Crystal  Symmetry  System  Functional  ρ(300 K) [μΩ-cm]  lab value
BaZn  P4/mmm  with the lattice vectors of BaMg  GGA-PBEsol  44.8  -
Ta2AlC MAX phase  P6_3/mmc  -  GGA-PBEsol  13.1  resistivity 25.6 μΩ cm (ceramic)
SrAg5  F-43m  on the lattice of LaAg5  GGA-PBEsol  15.1  -
Ag  Fm-3m  +1.6% uniaxial strain along [111]  r²SCAN  1.8  unstrained Ag (cubic, Fm-3m): resistivity 1.59 μΩ cm (293 K)